Calculations on triclinic ReAcSr₂O₆ in P1̄, no. 2 with r2SCAN meta-GGA yield a hole mass (at 6° from [1−1−1]) of 3.1 m_e, a hole mass (at 6° from [1−11]) of 5.9 m_e and a hole mass (at 11° from [11−1]) of 7.9 m_e.
Calculations on monoclinic Ba₂RuO₆H in Cm, no. 8 with r2SCAN meta-GGA yield a hole mass (along b) of 5.8 m_e and a hole mass (at 4° from the normal to the ab plane) of 8.4 m_e.
Calculations on monoclinic ZrB₁₂H₁₂ in C2/c, no. 15 with r2SCAN meta-GGA yield a hole mass (along b) of 0.92 m_e and a hole mass (along a) of 1.4 m_e.
With r2SCAN meta-GGA, we obtain for trigonal ZrSrTeO₆ in P312, no. 149 a hole mass (in the ab plane) of 8.2 m_e and a hole mass (along c) of 9.7 m_e.
Calculations on trigonal Al₂InF₉ in P321, no. 150 with r2SCAN meta-GGA yield a hole mass (in the ab plane) of 7.4 m_e and a hole mass (along c) of 4.7 m_e.
Calculations on orthorhombic CoBa₂F₆ in Cmce, no. 64 with r2SCAN+U yield a hole mass (along c) of 38 m_e.
With r2SCAN+rVV10, we obtain for monoclinic AuAgBaGeS₄ in C2, no. 5 a hole mass (at 20° from the normal to the bc plane) of 0.30 m_e, a hole mass (along b) of 0.53 m_e and a hole mass (at 20° from c) of 0.65 m_e.
With r2SCAN meta-GGA, we obtain for Y2SiO4(CO3) in P-1 a hole mass (at 38° from the normal to the ac plane) of 2.9 m_e, a hole mass (at 35° from a) of 10 m_e and a hole mass (at 18° from c) of 32 m_e.